Calculated properties

| crystal | space group | functional | calculated band gap [eV] |
|---|---|---|---|
| Ti4MoAl4 | P2/m | r2SCAN | 0.0 |